Calculations on the reaction O-H* + SiH3(NiPr2) → O-SiH2(NiPr2)* + H2 (SiH3(NiPr2) = (diisopropylamino)silane) on methylated amorphous SiO2 (a model of SiOCH), with 2.8 Si-CH3 and 1.4 OH per nm² (1.45 nm² cell, gas at 10 Pa) with transition-state theory on rev-vdW-DF2//r2SCAN+rVV10 (remark: this method missed its lab check on sticking probabilities; one patch of a glass that a learned potential made; the slab may have a lower form; with estimated vibrations) yield a log10 of the net rate per site in s⁻¹, ignoring competing reactions (150 °C) of -13.5, a log10 of the net rate per site in s⁻¹, ignoring competing reactions (250 °C) of -11.5, a log10 of the net rate per site in s⁻¹, ignoring competing reactions (350 °C) of -10.1 and a log10 of the net rate per site in s⁻¹, ignoring competing reactions (450 °C) of -9.1.

With transition-state theory on rev-vdW-DF2//r2SCAN+rVV10, we obtain for the reaction SiPh(OMe)3 → C9H13O3Si* + H* (by C-H scission, with the H going to the surface's N; SiPh(OMe)3 = trimethoxy(phenyl)silane) on TiN (100), bare (1.16 nm² slab cell, gas phase at 10 Pa) (remark: this method missed its lab check on sticking probabilities; crowded by its periodic images; the product can fall back, so it assumes a further step that takes 1 s; with estimated vibrations) a log10 of the net rate per site in s⁻¹, ignoring competing reactions (150 °C) of -11.1, a log10 of the net rate per site in s⁻¹, ignoring competing reactions (250 °C) of -8.7, a log10 of the net rate per site in s⁻¹, ignoring competing reactions (350 °C) of -9.5 and a log10 of the net rate per site in s⁻¹, ignoring competing reactions (450 °C) of -10.4.